Computed values

Calculations on Ca at the Si position in orthorhombic zirconium disilicide [Cmcm, #63] (lowest-energy inequivalent site) with RPBE on r2SCAN geometries (remark: not checked against measurements) yield a solution energy of Ca relative to bulk Ca and bulk Si of 2.19 eV.